HSE gives CaO₂ (#139) a calculated smallest valence-to-conduction band gap at the same k-point of 5.049 eV.
rVV10+U gives Br₆Rb₂U (#225) an average volume per atom of 36.0 Å³/atom.
SevenNet-0 (machine-learned potential) gives HgCdSeTe (P3m1) a lowest zone-center optical phonon frequency (negative if imaginary) of 19.66 cm-1.
Experiment gives Pt (Fm-3m) a shear modulus of 64.2 GPa (pure, drawn), a Young's modulus of 168 GPa (isotropic), a C11 of 346.7 GPa (fcc, 298 K), a C12 of 251 GPa (cubic, single crystal, 298 K), a C44 of 76.5 GPa (fcc) and a Poisson's ratio of 0.39. MACE-MPA-0 (machine-learned potential) predicts that Pt has a G_Hill of 49.09 GPa, a VRH Young's modulus of 138.2 GPa, a c11 of 292.8 GPa, a c12 of 228.8 GPa, a c44 of 65.46 GPa and a ν_VRH of 0.408.
EAM (force field) predicts that CsCl-type CuPd has a c11 of 126.6 GPa, a c12 of 146.1 GPa and a c44 of 80.21 GPa.
GGA-PBEsol gives AlCoGe (#129) an average volume per atom of 14.5 Å³/atom.
r²SCAN+rVV10 gives Pb₄S₄SnTe (#160) an E_f of -0.64 eV atom⁻¹.
MS1 predicts that Rb₃TaTe₄ (#217) has an average volume per atom of 45.3 Å³/atom.
PET-MAD-S 1.6 (machine-learned potential) predicts that Cd₂ScZn (#225) (on the lattice of ScAu2Zn) has a bulk elastic modulus of 119 GPa.
rVV10 gives CS₂ (#136) an average volume per atom of 25.8 Å³/atom.
BEEF-vdW predicts that Hf₇Te (#225) has an average DOS within approximately ±0.2 eV of the Fermi level of 1.222 states/eV per atom, a G_Hill of 49.37 GPa, a VRH Young's modulus of 128.5 GPa, a c11 of 144.6 GPa, a c12 of 89.61 GPa and a c44 of 73.05 GPa.
WC gives CuNi₂Pt₂Ru₃ (#107) an average DOS within approximately ±0.2 eV of the Fermi level of 1.453 states/eV per atom.
HSE06+D3 gives FeNb₂S₆ (#8) (-1.6% uniaxial strain along [010]) an average volume per atom of 18.0 Å³/atom.
PET-OMat-S (machine-learned potential) gives AgCu₃Mo₂Nb₂ (#99) (remark: without LO-TO splitting) a highest optical phonon frequency at Γ of 242 cm-1.
TASK gives BaHSb (#1) (+3% biaxial strain in the (010) plane) (remark: doubtful) a conduction-band effective mass of 0.24 mₑ.
r²SCAN predicts that Hf₃Ru₄Zn (#166) (+2% biaxial strain in the (0001) plane) has a strain perpendicular to the (0001) plane of -1.587 %.
r²SCAN+D3(BJ) predicts that AlGa₇S₈ (#156) (-1% biaxial strain in the (0001) plane) has a harmonic average of the effective mass of holes over crystal directions of 0.628 mₑ, an energy relative to the unstrained structure of 2.077 meV/atom and an average in-plane stress (σxx + σyy)/2 (tensile > 0) of -1.571 GPa.
PET-OMat-S+D3(BJ) (machine-learned potential) gives Al₃Ga₃Sb₇Sc (#160) a c44 of 16.47 GPa, a ν_VRH of 0.308, a speed of sound (longitudinal, polycrystalline) of 4.091 km/s, a transverse sound velocity vt of the polycrystalline aggregate of 2.156 km/s and a Debye temperature derived from elastic moduli of 231.7 K.
HSE06+D3 predicts that In₂S₂Se (#166) (on the lattice of Sb2S2Se) has a c33 of 1.94 GPa, a c44 of 3.47 GPa and a ν_VRH of 0.207.
r²SCAN gives MnCu14Sn (P4/mmm) an E_f of 0.02 eV atom⁻¹.
HSE gives V2GaC (P63/mmc) (-2.4% biaxial strain in the (10-10) plane) an average volume per atom of 11.2 Å³/atom.
GGA-PBEsol gives BiPbRb (#186) a calculated band gap of 0.17 eV.
SOGGA11 gives Zr2FeIn3 (P63/mmc) (remark: not the ground state) an average volume per atom of 21.4 Å³/atom.
LDA gives AgH₄NTe₄W (#82) an average volume per atom of 19.7 Å³/atom.
PET-OMat-S (machine-learned potential) gives HfSb (Fm-3m) an average volume per atom of 24.6 Å³/atom.
r²SCAN+rVV10 predicts that Ni3Zn (I4/mmm) (remark: doubtful: the average over energy may be far from the value at the Fermi level itself, and can even change the other way) has an average DOS within approximately ±0.2 eV of the Fermi level of 0.857 states/eV per atom.
LAK gives AsB₂Ga₂N₃ (#156) (at 6 GPa) an average DOS within approximately ±0.2 eV of the Fermi level of 0.219 states/eV per atom.
PET-OMat-S (machine-learned potential) predicts that CrW2CN2 (I4/mmm) (remark: without LO-TO splitting) has a highest optical phonon frequency at Γ of 611 cm-1.
GLLB-SC predicts that C8H18N2O4 (C2/m) (at 2 GPa) (remark: doubtful) has a harmonic average of the effective mass of holes over crystal directions of 2.002 mₑ.
r²SCAN+SOC gives AlV₅Zn₂ (#139) an average DOS within approximately ±0.2 eV of the Fermi level of 0.794 states/eV per atom.
GGA-PBEsol predicts that Co₃Fe₃Ni₂ (#69) has an average volume per atom of 10.7 Å³/atom.
HSE gives AcLaTl2Te3Se (Cm) (Cm order with 50% unlike pairs) an average volume per atom of 38.4 Å³/atom.